| compound | symmetry | case | method | remark | result |
|---|---|---|---|---|---|
| Nb2ZnAl3 | P63/mmc | Ni substituting for Zn, 1 in 6 | LDA | doubtful: it includes the strain energy of another functional's geometry | substitution energy -1.46 eV |
| IrRh2In4(10-11) surface | R-3m | 7.7 Å film | PBEsol | - | surface energy 1.44 J/m2 |